Calculated properties

Q: What does DFT-PBEsol give for an arsenic dopant on a silicon site (10-fold site) in molybdenum silicide MoSi2 (Pnma) (1 in every 16 substituted)?
A: The substitutional energy is 0.69 eV.